DFT results

According to GGA-PBEsol, a substitutional Co impurity at the Pt site (Co(Pt)) in CaPtIn5 in P4/mmm (1/4 substitution) has a density of states within about 0.4 eV of the Fermi energy of 0.360 states/eV per atom.
According to r2SCAN50, a substitutional P impurity at the Ta site (P(Ta)) in Mn2Ta2O7 in C2/m (1/6 substitution) (remark: not the ground state) has a theoretical maximum gap around the Fermi energy of 7.650 eV, a theoretical E_LUMO − E_HOMO of 7.650 eV, a total spin moment ms of the cell of 30 μB and a highest spin magnetic moment among all atomic sites of 4.524 μB.
At the rVV10 level, a two-dimensional structure of ordered Hf0.75Ti0.25SSe in Pm (1 layer thick) shows a mh* (harmonic average over directions) of 0.192 m_e.
According to HSEsol, a (10-10) slab of PdNiIn3 in P-3m1 (d_slab = 11.5 Å) has a theoretical E_gap of 0.00 eV.
According to PBEsol+DMFT, a substitutional Na impurity at the W site (Na(W)) in NiWO4 in P2/c (1/4 substitution) (remark: not the ground state) has a maximum dynamically screened moment of a d shell in the paramagnetic state of 1.004 μB and a largest instantaneous d-shell moment m_inst of 1.369 μB.
According to r2SCAN+SOC, the neutral Sn vacancy (V(Sn)) in YPdSn in P31m (27-atom cell, μi = μi(pure element)) has a formation energy E_f of 2.45 eV.
At the r²SCAN level, neutral interstitial Ba (Ba(i)) in Ba2Al in I4/mmm (27-atom supercell) shows a maximum displacement of a host atom from its unrelaxed position of 1.951 Å.
At the GGA-PBEsol level, a substitutional Ta impurity at the Zr site (Ta(Zr)) in Mg2ZrNi9 in R-3m (1/4 substitution) shows a cell parameter a of 4.694 Å, a c of 23.37 Å, an average distance from the dopant site to its 20 nearest neighbors of 2.958 Å and a ΔV/V (per-atom volumes) of -0.609 %.
At the HSE12s level, a (100) slab of Ba2Y2Bi2S in I4/mmm (d_slab = 10.3 Å) shows a vacuum work function of 2.65 eV.
At the r²SCAN level, a substitutional In impurity at the Si site (In(Si)) in ordered LaNiGe0.5Si0.5 in P4mm (1/4 substitution) shows a cell parameter a of 4.267 Å, a c of 6.942 Å, an average distance from the dopant site to its 4 nearest neighbors of 2.677 Å and a ΔV/V (per-atom volumes) of 2.551 %.
At the r²SCAN level, a substitutional P impurity at the Se site (P(Se)) (site 1 of 2) in YCu2BiO2Se2 in P4mm (1/8 substitution) (remark: doubtful) shows a total spin moment ms of the cell of 0.333 μB and a highest spin magnetic moment among all atomic sites of 0.062 μB.
At the r²SCAN level, a (100) slab of YCo2BGe in I4mm (d_slab = 3.7 Å) shows a surface energy γ of 2.18 J/m².
According to SevenNet-0 (machine-learned potential), RuBiAs in P21/c has an atomic volume of 21.6 Å3/atom.
At the PET-OMat-S (machine-learned potential) level, Nb2Fe in I4/mmm shows an atomic volume of 15.9 Å3/atom.
At the r²SCAN level, a substitutional Pb impurity at the Sn site (Pb(Sn)) (site 2 of 2) in CaPd12Sn3 in P4/mmm (1/6 substitution) shows a cell parameter a of 4.040 Å, a c of 16.09 Å, an average distance from the dopant site to its 12 nearest neighbors of 2.858 Å and a ΔV/V (per-atom volumes) of 0.662 %.
At the GGA-PBEsol level, a (11-20) slab of Pt2NiSi4 in R-3m (d_slab = 7.5 Å) shows a vacuum work function of 4.95 eV.
According to MACE-MPA-0 (machine-learned potential), Sr4Sn4O11 in Pm has a ΔHf of -2.28 eV per atom.
At the PET-OMat-S (machine-learned potential) level, Ag2CuAl2 in Imm2 (remark: doubtful: it relaxed to a cell whose proportions differ from the given one's by over 8%) shows an atomic volume of 15.8 Å3/atom.
According to GGA-PBEsol, La3Mn2N5 in Immm (remark: not the ground state) has a polycrystalline longitudinal sound velocity of 6.219 km s⁻¹, a transverse wave speed cT in a polycrystalline solid of 3.472 km s⁻¹ and an elastic Debye temperature θD of 480.0 K.
At the PBEsol+DMFT level, MoOCl3 in P21/c shows a maximum dynamically screened moment of a d shell in the paramagnetic state of 0.911 μB and a largest instantaneous d-shell moment m_inst of 1.732 μB.
According to HSE, the neutral F interstitial (F(i)) in BaCoSe2O8 in R-3 (36-atom supercell) has a theoretical E_LUMO − E_HOMO of 1.127 eV, a total spin moment ms of the cell of 10 μB and a highest spin magnetic moment among all atomic sites of 3.215 μB.
According to SOGGA11, a neutral Au vacancy (next to 11 Au and 1 Ti) in TiAu8 in I4/mmm (27-atom cell, Au-rich) (remark: doubtful: it includes the strain energy of another functional's geometry) has a formation energy E_f of 0.69 eV.
According to GGA-PBEsol, a substitutional Li impurity at the Ga site (Li(Ga)) in Ca3Ir2Ga in R-3c (1/4 substitution) has a density of states within about 0.4 eV of the Fermi energy of 0.477 states/eV per atom.
At the GGA-PBEsol level, a substitutional P impurity at the Se site (P(Se)) in MnAgIn2Se4 in I-42m (1/16 substitution) shows a density of states within about 0.4 eV of the Fermi energy of 0.293 states/eV per atom, a spin polarisation in the vicinity of the Fermi level of -57.17 %, a total spin moment ms of the cell of 17.77 μB and a highest spin magnetic moment among all atomic sites of 3.995 μB.
According to r²SCAN, HfAuCuIn in F-43m has an atomic volume of 17.7 Å3/atom.
According to SG4, a (110) slab of Pd2AuSn4 in C2/m (d_slab = 11.2 Å) has a vacuum work function of 4.26 eV.
At the HSE level, a (001) slab of Ru2Co3 in Immm (d_slab = 12.6 Å) (remark: doubtful: the run may have ended in a false, metastable or unconverged electronic or spin state) shows a density of states within about 0.2 eV of the Fermi energy of 0.412 states/eV per atom and a spin polarisation in the vicinity of the Fermi level of -24.45 %.
According to PET-OMAD-S (machine-learned potential), VTi3C3N in R3m has a GH of 174.2 GPa, a Young's modulus (Voigt–Reuss–Hill average) of 427.4 GPa, a stiffness matrix element C11 of 481.9 GPa, a stiffness matrix element C12 of 136.6 GPa, a stiffness matrix element C13 of 162.8 GPa and a stiffness matrix element C33 of 455.4 GPa.
At the HISS level, a (100) slab of Li4CuNCl2 in Immm (d_slab = 9.0 Å) shows an electron affinity of 2.57 eV.
According to GGA-PBEsol, a (100) slab of YMnSiN in P4/nmm (d_slab = 3.6 Å) has a density of states within about 0.2 eV of the Fermi energy of 0.696 states/eV per atom, a spin polarisation in the vicinity of the Fermi level of -4.68 % and a highest spin magnetic moment among all atomic sites of 0.434 μB.
According to MACE-MPA-0 (machine-learned potential), a substitutional Bi impurity at the Pb site (Bi(Pb)) (next to 3 S and 3 Se) in ordered PbS0.5Se0.25Te0.25 in R-3m (1/16 substitution) has a substitution energy E_sub of 0.59 eV.
At the MGGAC level, a (100) slab of Hf4Fe in I4/m (d_slab = 7.7 Å) shows a density of states within about 0.2 eV of the Fermi energy of 0.857 states/eV per atom, a spin polarisation in the vicinity of the Fermi level of 17.73 % and a highest spin magnetic moment among all atomic sites of 1.357 μB.